Relaxed structures from a DFT study of the reaction O-H* + MgCp2 → O-Mg(C5H5)* + CpH (first ligand exchange) on hydroxylated monoclinic ZrO2(-111), with 4.5 bridging OH per nm²

They can include metastable forms, forms that only their symmetry keeps from distorting, and reference structures, such as a clean host or a free molecule. Many lattices were held, and may come from another functional. Learned potentials proposed many of the starting structures, and made any amorphous part.

A slab (10 C, 22 H, 1 Mg, 78 O and 36 Zr atoms), relaxed in r2SCAN+rVV10 with the first 45 atoms held:
147
Lattice="11.9703 0 0 -4.9808 11.1149 0 0 0 27.5" pbc="T T F"
H 0.136 2.003 6.001
H 6.455 5.707 6.001
H 0.808 9.414 6
H 7.439 2.71 6.131
H 1.79 6.416 6.131
H -3.862 10.115 6.135
O -0.314 2.757 6.399
O 6.005 6.461 6.4
O 0.357 10.167 6.4
O 7.946 3.331 6.665
O 2.297 7.037 6.664
O -3.355 10.739 6.665
O 10.665 0.424 7.316
O 5.014 4.129 7.315
O -0.636 7.834 7.316
O 4.15 0.677 7.63
O 8.146 0.699 7.563
Zr 9.684 2.355 7.648
O -1.501 4.382 7.631
O 2.496 4.404 7.561
Zr 4.033 6.059 7.648
O -3.154 8.109 7.562
O 4.819 8.087 7.63
Zr -1.617 9.764 7.648
Zr 3.741 2.632 8.046
Zr -1.91 6.337 8.046
Zr 4.411 10.042 8.046
Zr 6.226 0.108 8.101
Zr 0.575 3.813 8.1
Zr 6.894 7.518 8.101
O 1.75 2.014 8.175
O 8.07 5.719 8.178
O 2.42 9.424 8.178
Zr 0.501 0.4 8.405
Zr 6.821 4.106 8.405
Zr 1.17 7.811 8.405
O 5.89 2.14 8.743
O 0.24 5.845 8.743
O 6.559 9.55 8.743
O -0.659 2.231 9.026
O 5.661 5.936 9.027
O 0.01 9.641 9.027
O 8.57 3.07 9.241
O 2.919 6.775 9.241
O -2.731 10.48 9.24
O 3.8 3.019 10
O -1.844 6.719 9.989
O 4.468 10.438 9.985
O 6.68 0.204 10.327
O 1.041 3.908 10.326
O 7.352 7.605 10.313
O 0.237 0.313 10.543
O 0.911 7.717 10.547
O 6.562 4.023 10.551
Zr 5.542 2.046 10.88
Zr -0.081 5.732 10.854
Zr 6.219 9.447 10.853
O 4.245 0.459 11.018
O -1.408 4.175 11.001
O 4.911 7.87 11
Zr 0.397 9.746 11.145
Zr -0.284 2.345 11.159
Zr 6.041 6.049 11.166
Zr 8.618 3.563 11.257
Zr 2.972 7.256 11.261
Zr -2.679 10.958 11.253
O 9.746 1.733 11.431
O 4.096 5.433 11.423
O -1.55 9.137 11.426
Zr 8.428 0.159 11.59
Zr 2.799 3.857 11.622
Zr -2.871 7.563 11.578
O 1.781 1.873 11.853
O 8.097 5.589 11.885
O 2.439 9.287 11.872
O 7.313 2.007 12.117
O 1.656 5.688 12.136
O -3.989 9.396 12.085
O 5.154 10.249 12.444
O 4.519 2.862 12.5
O -1.107 6.595 12.459
O -0.204 2.898 13.179
O 6.111 6.567 13.187
O 0.448 10.225 13.185
O 8.996 3.698 13.398
O 3.319 7.381 13.388
O -2.292 11.078 13.415
O 8.089 0.05 13.706
O 2.433 3.723 13.745
O -3.188 7.49 13.688
O 0.199 0.183 13.971
Zr 1.498 1.751 13.953
Zr 7.823 5.501 14.031
Zr 2.217 9.176 14.016
Zr 7.76 2.107 14.307
O 6.572 3.89 14.27
Zr 2.09 5.787 14.336
O 0.916 7.596 14.281
Zr -3.585 9.519 14.285
Zr -1.08 7.013 14.401
Zr 5.253 10.694 14.398
Zr 4.56 3.272 14.526
O 5.818 1.457 14.745
O 9.846 1.559 14.735
O 4.183 5.269 14.7
Zr -0.6 10.955 14.732
Zr -1.346 3.595 14.754
O 0.152 5.197 14.848
Zr 4.962 7.262 14.769
O 6.509 8.915 14.809
O -1.518 8.996 14.922
O -2.349 5.506 15.124
O 3.987 9.161 15.112
O 3.238 1.698 15.21
O 0.436 2.417 15.781
O 6.684 6.285 15.762
O 1.085 9.967 15.753
O 8.664 3.14 16.023
O 2.999 6.843 16.02
O -3.128 10.768 16.062
H -0.13 1.732 16.219
H 7.179 6.871 16.347
H 1.594 10.552 16.326
H 2.549 7.582 16.448
H 8.218 3.868 16.474
H 5.73 4.029 16.7
H -3.61 10.336 16.811
Mg 2.053 1.485 16.926
C 4.953 3.408 17.145
H 5.096 9.911 17.15
H 10.107 1.465 17.434
H 3.301 4.884 17.366
H 6.019 1.502 17.596
C 3.693 3.895 17.567
C 5.896 10.499 17.589
C 10.894 0.782 17.737
C 5.134 2.117 17.703
C 7.024 9.967 18.258
C 3.095 2.909 18.375
H 7.257 8.916 18.387
C 0.077 1.127 18.496
C 3.997 1.794 18.452
C -4.234 11.041 18.835
H 0.266 2.108 18.916
H 2.215 3.056 18.99
H 3.874 0.914 19.073
H -3.367 10.951 19.48

A slab (10 C, 22 H, 1 Mg, 78 O and 36 Zr atoms), relaxed in r2SCAN+rVV10 with the first 45 atoms held:
147
Lattice="11.9703 0 0 -4.9808 11.1149 0 0 0 27.5" pbc="T T F"
H 0.136 2.003 6.001
H 6.455 5.707 6.001
H 0.808 9.414 6
H 7.439 2.71 6.131
H 1.79 6.416 6.131
H -3.862 10.115 6.135
O -0.314 2.757 6.399
O 6.005 6.461 6.4
O 0.357 10.167 6.4
O 7.946 3.331 6.665
O 2.297 7.037 6.664
O -3.355 10.739 6.665
O 10.665 0.424 7.316
O 5.014 4.129 7.315
O -0.636 7.834 7.316
O 4.15 0.677 7.63
O 8.146 0.699 7.563
Zr 9.684 2.355 7.648
O -1.501 4.382 7.631
O 2.496 4.404 7.561
Zr 4.033 6.059 7.648
O -3.154 8.109 7.562
O 4.819 8.087 7.63
Zr -1.617 9.764 7.648
Zr 3.741 2.632 8.046
Zr -1.91 6.337 8.046
Zr 4.411 10.042 8.046
Zr 6.226 0.108 8.101
Zr 0.575 3.813 8.1
Zr 6.894 7.518 8.101
O 1.75 2.014 8.175
O 8.07 5.719 8.178
O 2.42 9.424 8.178
Zr 0.501 0.4 8.405
Zr 6.821 4.106 8.405
Zr 1.17 7.811 8.405
O 5.89 2.14 8.743
O 0.24 5.845 8.743
O 6.559 9.55 8.743
O -0.659 2.231 9.026
O 5.661 5.936 9.027
O 0.01 9.641 9.027
O 8.57 3.07 9.241
O 2.919 6.775 9.241
O -2.731 10.48 9.24
O 3.803 3.022 9.995
O -1.855 6.714 9.994
O 4.469 10.438 9.982
O 6.684 0.203 10.324
O 1.036 3.91 10.32
O 7.355 7.597 10.314
O 0.232 0.313 10.541
O 6.566 4.025 10.548
O 0.913 7.721 10.547
Zr -0.087 5.74 10.849
Zr 6.237 9.439 10.847
Zr 5.546 2.04 10.869
O 4.25 0.46 11.012
O -1.406 4.169 11.014
O 4.912 7.871 10.994
Zr -0.286 2.345 11.158
Zr 6.042 6.05 11.168
Zr 0.39 9.752 11.165
Zr -2.685 10.946 11.247
Zr 8.617 3.56 11.261
Zr 2.972 7.263 11.262
O 9.745 1.729 11.434
O 4.096 5.437 11.422
O -1.552 9.129 11.408
Zr 8.424 0.157 11.578
Zr 2.793 3.867 11.603
Zr -2.878 7.577 11.605
O 1.782 1.874 11.833
O 8.096 5.582 11.901
O 2.438 9.291 11.881
O 7.311 2.008 12.118
O 1.656 5.693 12.129
O -3.992 9.398 12.084
O 5.164 10.245 12.431
O 4.531 2.876 12.483
O -1.108 6.591 12.457
O -0.2 2.853 13.2
O 6.11 6.584 13.192
O 0.43 10.201 13.207
O 9.015 3.675 13.413
O 3.318 7.381 13.394
O -2.271 11.079 13.362
O 8.104 0.055 13.699
O 2.436 3.725 13.717
O -3.187 7.488 13.72
Zr 1.543 1.736 13.925
O 0.216 0.182 14.044
Zr 7.836 5.515 14.034
Zr 2.178 9.181 14.021
Zr 7.755 2.089 14.322
O 6.594 3.895 14.268
Zr 2.104 5.772 14.333
O 0.932 7.563 14.302
Zr -1.068 6.975 14.399
Zr -3.543 9.567 14.408
Zr 5.25 10.665 14.364
Zr 4.598 3.276 14.477
O 4.191 5.263 14.704
O 5.84 1.467 14.78
O 9.879 1.523 14.814
Zr -1.35 3.572 14.754
Zr 4.956 7.263 14.772
Zr -0.686 10.922 14.797
O 0.164 5.148 14.852
O -1.447 8.932 14.881
O 6.499 8.939 14.903
O -2.345 5.477 15.14
O 3.969 9.164 15.122
O 3.288 1.751 15.161
O 0.491 2.303 15.844
O 6.683 6.28 15.773
O 1.068 9.974 15.776
O -2.836 10.735 15.935
H -0.136 1.569 15.966
O 3.011 6.819 16.04
O 8.646 3.109 16.055
H 7.19 6.899 16.312
H 1.576 10.611 16.291
H 2.549 7.565 16.442
H 8.184 3.853 16.462
Mg 2.172 1.377 16.815
H 5.596 4.052 16.781
C 4.855 3.396 17.237
H 5.031 9.716 17.278
H 9.723 1.229 17.517
H 3.127 4.776 17.457
H 5.999 1.525 17.625
C 3.568 3.805 17.649
H -4.266 9.548 17.615
C 5.089 2.098 17.749
C 5.73 10.406 17.738
C 10.554 0.628 17.871
C 3.001 2.765 18.416
C 7.026 9.994 18.358
C 3.958 1.693 18.471
C -0.259 1.168 18.582
H -0.141 2.215 18.84
C 0.599 0.164 18.877
H 2.103 2.849 19.019
H 3.878 0.789 19.064
H 6.895 9.244 19.15
H 1.514 0.238 19.452

A slab (10 C, 22 H, 1 Mg, 78 O and 36 Zr atoms), relaxed in r2SCAN+rVV10 with the first 45 atoms held:
147
Lattice="11.9703 0 0 -4.9808 11.1149 0 0 0 27.5" pbc="T T F"
H 0.136 2.003 6.001
H 6.455 5.707 6.001
H 0.808 9.414 6
H 7.439 2.711 6.131
H 1.79 6.416 6.131
H -3.862 10.115 6.135
O -0.314 2.757 6.399
O 6.005 6.461 6.4
O 0.357 10.167 6.4
O 7.946 3.331 6.665
O 2.297 7.037 6.664
O -3.355 10.739 6.665
O 10.665 0.424 7.316
O 5.014 4.129 7.315
O -0.636 7.834 7.316
O 4.149 0.677 7.63
O 8.146 0.699 7.563
Zr 9.684 2.355 7.648
O -1.501 4.382 7.631
O 2.496 4.404 7.561
Zr 4.033 6.059 7.648
O -3.155 8.109 7.562
O 4.819 8.087 7.63
Zr -1.617 9.764 7.647
Zr 3.741 2.632 8.046
Zr -1.91 6.337 8.046
Zr 4.411 10.042 8.046
Zr 6.226 0.108 8.101
Zr 0.575 3.813 8.1
Zr 6.894 7.518 8.101
O 1.751 2.014 8.175
O 8.07 5.719 8.178
O 2.42 9.424 8.178
Zr 0.501 0.4 8.405
Zr 6.821 4.106 8.405
Zr 1.17 7.811 8.405
O 5.89 2.14 8.743
O 0.24 5.845 8.743
O 6.559 9.55 8.743
O -0.659 2.231 9.026
O 5.661 5.936 9.027
O 0.01 9.641 9.027
O 8.57 3.07 9.241
O 2.919 6.775 9.241
O -2.731 10.48 9.241
O 3.797 3.01 9.98
O -1.86 6.691 9.992
O 4.471 10.423 9.992
O 6.687 0.196 10.318
O 1.019 3.904 10.314
O 7.354 7.589 10.331
O 0.238 0.314 10.546
O 6.572 4.018 10.545
O 0.911 7.725 10.543
Zr 5.558 2.032 10.842
Zr -0.089 5.737 10.844
Zr 6.223 9.449 10.869
O 4.253 0.466 11.032
O 4.923 7.875 11.03
O -1.403 4.163 11.077
Zr -0.275 2.333 11.184
Zr 6.041 6.035 11.178
Zr 0.389 9.746 11.169
Zr -2.682 10.965 11.249
Zr 8.622 3.54 11.283
Zr 2.972 7.266 11.257
O 9.74 1.727 11.435
O 4.086 5.443 11.396
O -1.568 9.13 11.394
Zr 8.437 0.148 11.584
Zr 2.771 3.873 11.57
Zr -2.877 7.561 11.587
O 1.792 1.878 11.855
O 8.105 5.537 11.93
O 2.452 9.289 11.884
O 7.303 1.997 12.117
O 1.652 5.706 12.106
O -3.996 9.405 12.101
O 4.549 2.947 12.406
O -1.104 6.609 12.437
O 5.208 10.31 12.47
O -0.229 2.748 13.222
O 6.081 6.483 13.208
O 0.425 10.158 13.193
O 3.33 7.367 13.389
O -2.321 11.068 13.38
O 8.962 3.595 13.557
O 8.122 0.062 13.689
O 2.439 3.745 13.665
O -3.228 7.451 13.676
Zr 1.536 1.755 14.012
Zr 2.17 9.182 14.025
Zr 7.82 5.471 14.07
O 0.228 0.165 14.229
Zr 7.687 2.028 14.325
Zr 2.146 5.798 14.314
O 0.941 7.581 14.309
Zr -3.572 9.487 14.297
Zr 4.556 3.251 14.356
O 6.583 3.84 14.415
Zr -1.071 6.992 14.373
O 5.716 1.416 14.527
Zr 5.236 10.692 14.461
Zr -1.215 3.671 14.837
O 0.185 5.214 14.783
O 4.175 5.227 14.76
Zr 4.963 7.265 14.789
O -1.489 8.927 14.761
O 6.462 8.888 14.766
Zr -0.712 10.95 14.766
O 3.312 1.766 15.139
O -2.35 5.502 15.129
O 3.968 9.174 15.108
O 9.634 1.536 15.18
O 0.49 2.538 15.683
O 1.053 10.021 15.748
O 6.686 6.324 15.761
O 3.032 6.842 16.029
O -2.682 10.534 15.994
H 6.339 1.7 16.439
H 7.168 6.826 16.427
H 1.548 10.492 16.429
H 1.839 0.117 16.476
H 0.817 2.887 16.516
H 2.58 7.584 16.45
H 6.668 10.309 16.498
O 10.396 3.505 16.902
H 6.72 4.325 16.92
C 7.1 2.128 17.081
Mg 9.879 1.624 17.224
H 9.757 4.125 17.278
C 6.137 10.694 17.359
C 7.159 3.498 17.46
H 4.569 9.146 17.723
H 0.558 1.202 18.043
C 7.764 1.371 18.101
C 5.17 9.964 18.105
H 7.767 0.293 18.215
C 11.67 0.571 18.243
C 7.879 3.589 18.653
C 8.252 2.286 19.057
H 8.113 4.501 19.19
C 5.101 10.508 19.389
C 11.012 0.45 19.478
H 8.781 2.024 19.963
H 4.413 10.208 20.169
H 11.192 1.068 20.348

A slab (10 C, 22 H, 1 Mg, 78 O and 36 Zr atoms), relaxed in r2SCAN+rVV10 with the first 45 atoms held:
147
Lattice="11.9703 0 0 -4.9808 11.1149 0 0 0 27.5" pbc="T T F"
H 0.136 2.003 6.001
H 6.455 5.707 6.001
H 0.808 9.414 6
H 7.439 2.711 6.131
H 1.79 6.416 6.131
H -3.862 10.115 6.135
O -0.314 2.757 6.399
O 6.005 6.461 6.4
O 0.357 10.167 6.4
O 7.946 3.331 6.665
O 2.297 7.037 6.664
O -3.355 10.739 6.665
O 10.665 0.424 7.316
O 5.014 4.129 7.315
O -0.636 7.834 7.316
O 4.149 0.677 7.63
O 8.146 0.699 7.563
Zr 9.684 2.355 7.648
O -1.501 4.382 7.631
O 2.496 4.404 7.561
Zr 4.033 6.059 7.648
O -3.155 8.109 7.562
O 4.819 8.087 7.63
Zr -1.617 9.764 7.647
Zr 3.741 2.632 8.046
Zr -1.91 6.337 8.046
Zr 4.411 10.042 8.046
Zr 6.226 0.108 8.101
Zr 0.575 3.813 8.1
Zr 6.894 7.518 8.101
O 1.751 2.014 8.175
O 8.07 5.719 8.178
O 2.42 9.424 8.178
Zr 0.501 0.4 8.405
Zr 6.821 4.106 8.405
Zr 1.17 7.811 8.405
O 5.89 2.14 8.743
O 0.24 5.845 8.743
O 6.559 9.55 8.743
O -0.659 2.231 9.026
O 5.661 5.936 9.027
O 0.01 9.641 9.027
O 8.57 3.07 9.241
O 2.919 6.775 9.241
O -2.731 10.48 9.241
O 3.791 3.008 9.982
O -1.861 6.693 9.992
O 4.468 10.427 9.994
O 6.685 0.186 10.312
O 1.02 3.9 10.311
O 7.354 7.59 10.335
O 0.24 0.318 10.543
O 6.569 4.019 10.544
O 0.916 7.728 10.546
Zr 5.562 2.027 10.842
Zr -0.091 5.734 10.841
Zr 6.22 9.452 10.869
O 4.25 0.467 11.031
O 4.923 7.877 11.039
O -1.405 4.162 11.081
Zr -0.276 2.335 11.169
Zr 6.042 6.033 11.171
Zr 0.391 9.749 11.168
Zr 8.613 3.527 11.292
Zr 2.97 7.265 11.259
Zr -2.682 10.968 11.252
O 9.747 1.727 11.434
O 4.083 5.442 11.387
O -1.569 9.134 11.399
Zr 8.434 0.158 11.595
Zr 2.774 3.872 11.572
Zr -2.875 7.564 11.591
O 1.778 1.88 11.869
O 8.109 5.531 11.933
O 2.46 9.298 11.896
O 7.289 1.982 12.1
O 1.646 5.697 12.105
O -3.994 9.413 12.104
O 4.556 2.95 12.414
O -1.089 6.624 12.429
O 5.223 10.332 12.469
O -0.231 2.782 13.225
O 6.077 6.455 13.201
O 0.429 10.177 13.187
O 3.32 7.345 13.382
O -2.314 11.078 13.388
O 8.936 3.556 13.549
O 8.155 0.086 13.72
O 2.437 3.744 13.671
O -3.221 7.453 13.681
Zr 1.539 1.767 14.026
Zr 2.17 9.183 14.026
Zr 7.812 5.454 14.062
O 0.245 0.18 14.267
Zr 2.141 5.791 14.322
O 0.945 7.587 14.321
Zr -3.553 9.49 14.3
Zr 7.68 2.009 14.421
Zr 4.561 3.246 14.365
Zr -1.058 6.982 14.365
O 6.592 3.837 14.512
Zr 5.264 10.701 14.459
O 5.695 1.428 14.587
O 6.484 8.883 14.732
Zr -1.238 3.606 14.803
O 0.195 5.202 14.823
O 4.172 5.22 14.766
Zr 4.959 7.251 14.775
O -1.475 8.923 14.782
Zr -0.703 10.948 14.779
O -2.32 5.462 15.031
O 3.99 9.153 15.047
O 9.785 1.61 15.184
O 3.293 1.779 15.162
O 0.481 2.557 15.737
O 1.095 10.069 15.749
O 6.696 6.342 15.761
O 3.038 6.842 16.029
O -2.687 10.536 16.009
H 1.627 10.755 16.185
H 7.167 6.946 16.348
H 1.822 0.161 16.412
H 0.962 2.995 16.445
O 7.638 1.622 16.519
H 2.594 7.58 16.463
H 5.936 9.68 16.554
H 6.895 1.929 17.046
H -0.905 4.665 16.978
H 8.429 5.257 17.058
Mg 9.485 1.372 17.256
C 5.529 10.307 17.34
C -1.694 4.046 17.411
H 3.361 9.735 17.407
C 8.945 4.509 17.636
C 4.21 10.197 17.891
C 6.359 10.881 18.348
H -4.545 11.052 18.263
C 10.556 3.074 18.428
H -0.451 2.626 18.635
C 8.408 3.813 18.711
H 7.4 3.917 19.096
C 9.394 2.93 19.21
C 4.242 10.741 19.184
C 10.553 0.022 19.469
H 3.394 10.836 19.85
H 9.288 2.286 20.07
H 10.889 0.494 20.383

A slab (10 C, 22 H, 1 Mg, 78 O and 36 Zr atoms), relaxed in r2SCAN+rVV10 with the first 45 atoms held:
147
Lattice="11.9703 0 0 -4.9808 11.1149 0 0 0 27.5" pbc="T T F"
H 0.136 2.003 6.001
H 6.455 5.707 6.001
H 0.808 9.414 6
H 7.439 2.711 6.131
H 1.79 6.416 6.131
H -3.862 10.115 6.135
O -0.314 2.757 6.399
O 6.005 6.461 6.4
O 0.357 10.167 6.4
O 7.946 3.331 6.665
O 2.297 7.037 6.664
O -3.355 10.739 6.665
O 10.665 0.424 7.316
O 5.014 4.129 7.315
O -0.636 7.834 7.316
O 4.149 0.677 7.63
O 8.146 0.699 7.563
Zr 9.684 2.355 7.648
O -1.501 4.382 7.631
O 2.496 4.404 7.561
Zr 4.033 6.059 7.648
O -3.155 8.109 7.562
O 4.819 8.087 7.63
Zr -1.617 9.764 7.647
Zr 3.741 2.632 8.046
Zr -1.91 6.337 8.046
Zr 4.411 10.042 8.046
Zr 6.226 0.108 8.101
Zr 0.575 3.813 8.1
Zr 6.894 7.518 8.101
O 1.751 2.014 8.175
O 8.07 5.719 8.178
O 2.42 9.424 8.178
Zr 0.501 0.4 8.405
Zr 6.821 4.106 8.405
Zr 1.17 7.811 8.405
O 5.89 2.14 8.743
O 0.24 5.845 8.743
O 6.559 9.55 8.743
O -0.659 2.231 9.026
O 5.661 5.936 9.027
O 0.01 9.641 9.027
O 8.57 3.07 9.241
O 2.919 6.775 9.241
O -2.731 10.48 9.241
O 3.8 3.016 9.992
O -1.85 6.731 9.983
O 4.466 10.415 9.986
O 6.683 0.191 10.321
O 1.03 3.895 10.311
O 7.352 7.609 10.321
O 0.246 0.318 10.543
O 6.557 4.019 10.548
O 0.913 7.728 10.548
Zr -0.096 5.738 10.849
Zr 6.235 9.442 10.84
Zr 5.556 2.036 10.858
O 4.25 0.465 11.011
O -1.409 4.166 11.011
O 4.92 7.87 11.043
Zr -0.285 2.342 11.167
Zr 6.044 6.049 11.177
Zr 0.391 9.749 11.178
Zr 8.614 3.552 11.258
Zr 2.971 7.243 11.272
Zr -2.678 10.976 11.254
O 9.735 1.725 11.405
O 4.099 5.427 11.431
O -1.55 9.148 11.429
Zr 8.424 0.163 11.581
Zr 2.771 3.861 11.582
Zr -2.861 7.568 11.587
O 1.779 1.886 11.881
O 8.1 5.581 11.866
O 2.461 9.267 11.883
O 7.295 1.987 12.113
O 1.649 5.691 12.086
O -3.984 9.413 12.106
O -1.128 6.581 12.438
O 5.216 10.316 12.419
O 4.537 2.888 12.471
O -0.225 2.823 13.191
O 6.103 6.514 13.228
O 0.473 10.273 13.218
O 8.978 3.637 13.385
O -2.283 11.11 13.389
O 3.33 7.321 13.457
O 8.089 0.038 13.686
O 2.463 3.779 13.693
O -3.194 7.457 13.693
Zr 1.524 1.796 14.024
Zr 7.86 5.458 14.007
Zr 2.222 9.15 13.994
O 0.276 0.19 14.219
O 6.563 3.856 14.245
O 0.884 7.608 14.165
Zr 7.746 2.065 14.335
Zr 2.059 5.785 14.331
Zr -3.523 9.508 14.301
Zr 4.578 3.315 14.418
Zr -1.079 6.976 14.405
Zr 5.275 10.677 14.355
O -1.465 8.98 14.747
O 9.829 1.507 14.79
Zr -1.364 3.539 14.776
O 0.129 5.174 14.769
Zr 5.06 7.283 14.843
O 6.529 8.917 14.801
Zr -0.696 10.975 14.762
O 5.836 1.454 14.914
O 4.106 5.283 14.996
O 4.013 9.152 15.027
O 3.325 1.796 15.121
O -2.35 5.431 15.095
O 6.806 6.216 15.71
O 0.388 2.569 15.76
O 1.139 9.806 15.908
O 8.629 3.117 16.028
O -2.68 10.588 16.007
O 2.269 6.8 16.184
H 0.892 3.158 16.332
H 1.642 10.532 16.306
H 1.831 0.208 16.421
H 8.178 3.864 16.438
H 7.22 6.515 16.524
H -1.875 6.955 16.697
H 2.941 6.461 16.813
H 6.067 8.131 17.07
Mg 1.21 8.103 17.224
C -1.097 7.289 17.376
C 5.086 7.875 17.46
H -1.565 9.453 17.605
H 4.248 9.929 17.695
C 4.185 8.869 17.918
H -0.203 5.34 18.016
H 5.214 5.691 17.968
C -1.036 8.583 17.967
C 4.708 6.642 18.083
C -0.338 6.4 18.19
C 3.238 8.264 18.75
C 3.573 6.874 18.853
C -0.212 8.496 19.103
C 0.214 7.144 19.241
H 3.042 6.131 19.434
H 2.522 8.788 19.374
H 0.025 9.308 19.779
H 0.863 6.766 20.019

A slab (10 C, 22 H, 1 Mg, 78 O and 36 Zr atoms), relaxed in r2SCAN+rVV10 with the first 45 atoms held:
147
Lattice="11.9703 0 0 -4.9808 11.1149 0 0 0 27.5" pbc="T T F"
H 0.136 2.003 6.001
H 6.455 5.707 6.001
H 0.808 9.414 6
H 7.439 2.71 6.131
H 1.79 6.416 6.131
H -3.862 10.115 6.135
O -0.314 2.757 6.399
O 6.005 6.461 6.4
O 0.357 10.167 6.4
O 7.946 3.331 6.665
O 2.297 7.037 6.664
O -3.355 10.739 6.665
O 10.665 0.424 7.316
O 5.014 4.129 7.315
O -0.636 7.834 7.316
O 4.15 0.677 7.63
O 8.146 0.699 7.563
Zr 9.684 2.355 7.648
O -1.501 4.382 7.631
O 2.496 4.404 7.561
Zr 4.033 6.059 7.648
O -3.154 8.109 7.562
O 4.819 8.087 7.63
Zr -1.617 9.764 7.648
Zr 3.741 2.632 8.046
Zr -1.91 6.337 8.046
Zr 4.411 10.042 8.046
Zr 6.226 0.108 8.101
Zr 0.575 3.813 8.1
Zr 6.894 7.518 8.101
O 1.75 2.014 8.175
O 8.07 5.719 8.178
O 2.42 9.424 8.178
Zr 0.501 0.4 8.405
Zr 6.821 4.106 8.405
Zr 1.17 7.811 8.405
O 5.89 2.14 8.743
O 0.24 5.845 8.743
O 6.559 9.55 8.743
O -0.659 2.231 9.026
O 5.661 5.936 9.027
O 0.01 9.641 9.027
O 8.57 3.07 9.241
O 2.919 6.775 9.241
O -2.731 10.48 9.24
O 3.791 3.008 9.982
O -1.861 6.693 9.993
O 4.468 10.427 9.994
O 6.684 0.186 10.312
O 1.02 3.899 10.312
O 7.355 7.59 10.336
O 0.241 0.318 10.543
O 6.569 4.019 10.545
O 0.917 7.728 10.547
Zr 5.562 2.027 10.842
Zr -0.091 5.734 10.841
Zr 6.22 9.452 10.87
O 4.25 0.467 11.033
O 4.923 7.877 11.038
O -1.405 4.163 11.083
Zr -0.276 2.335 11.169
Zr 6.042 6.033 11.171
Zr 0.391 9.749 11.168
Zr 8.613 3.526 11.292
Zr 2.971 7.265 11.259
Zr -2.681 10.968 11.252
O 9.747 1.727 11.434
O 4.083 5.441 11.388
O -1.569 9.135 11.4
Zr 8.434 0.158 11.596
Zr 2.774 3.872 11.573
Zr -2.875 7.564 11.591
O 1.779 1.88 11.871
O 8.11 5.53 11.934
O 2.46 9.298 11.896
O 7.289 1.981 12.098
O 1.646 5.697 12.106
O -3.993 9.414 12.105
O 4.556 2.95 12.416
O -1.087 6.625 12.429
O 5.224 10.332 12.468
O -0.23 2.781 13.224
O 6.077 6.454 13.2
O 0.429 10.176 13.189
O 3.32 7.345 13.381
O -2.314 11.078 13.389
O 8.935 3.553 13.551
O 8.155 0.087 13.72
O 2.438 3.744 13.673
O -3.221 7.453 13.68
Zr 1.54 1.768 14.026
Zr 2.171 9.184 14.025
Zr 7.812 5.453 14.062
O 0.246 0.181 14.272
Zr 2.141 5.792 14.322
O 0.946 7.587 14.322
Zr -3.551 9.49 14.3
Zr 7.68 2.008 14.425
Zr 4.561 3.247 14.367
Zr -1.056 6.983 14.365
O 6.592 3.836 14.516
Zr 5.264 10.703 14.459
O 5.695 1.428 14.591
O 6.486 8.884 14.734
Zr -1.238 3.606 14.804
O 0.198 5.202 14.828
O 4.173 5.221 14.77
Zr 4.96 7.251 14.774
O -1.476 8.922 14.785
Zr -0.703 10.947 14.781
O -2.318 5.462 15.025
O 3.993 9.153 15.044
O 9.787 1.609 15.185
O 3.293 1.779 15.164
O 0.48 2.558 15.74
O 1.096 10.068 15.749
O 6.696 6.342 15.759
O 3.037 6.844 16.027
O -2.682 10.537 16.011
H 1.63 10.756 16.184
H 7.171 6.946 16.341
H 1.829 0.165 16.411
H 0.967 3.015 16.433
O 7.638 1.612 16.519
H 2.59 7.584 16.458
H 5.955 9.701 16.549
H 6.897 1.92 17.049
H -0.914 4.669 16.979
H 8.412 5.244 17.034
Mg 9.488 1.37 17.256
C 5.532 10.315 17.336
C -1.703 4.048 17.407
H 3.368 9.725 17.369
C 8.93 4.502 17.618
C 4.207 10.186 17.87
H -4.561 11.071 18.287
C 10.544 3.081 18.429
C 6.344 10.889 18.359
H -0.462 2.639 18.645
C 8.387 3.804 18.687
H 7.374 3.899 19.059
C 9.375 2.929 19.199
C 4.219 10.718 19.168
C 10.521 0.01 19.473
H 3.362 10.794 19.826
H 9.263 2.283 20.058
H 10.842 0.475 20.397
